When Co at the Pt position (CoPt) (site 2 of 4) in Zr<sub>2</sub>Pt<sub>9</sub>Sn [P4/mmm] (site fraction 1/18) is calculated with BEEF-vdW, the density of electronic states g(E) within roughly 0.4 eV on either side of the Fermi level is 0.334 states/eV per atom, the spin polarisation of the electronic states near the Fermi level is -29.28 %, the total spin moment m<sub>s</sub> of the cell is 1.006 Bohr magnetons and the maximum spin magnetic moment on a single atom is 1.057 Bohr magnetons. We ran PBEsol on BaMoSbO6 [P312] and found that its elastic constant C<sub>33</sub> is 84.51 GPa, its elastic constant C<sub>44</sub> is 27.14 GPa, its isotropic Poisson ratio (VRH) is 0.327, its aggregate compressional wave velocity V<sub>P</sub> is 4.896 km/s, its v<sub>t</sub> (polycrystal) is 2.483 km/s and its Debye temperature (elastic) is 332.4 K.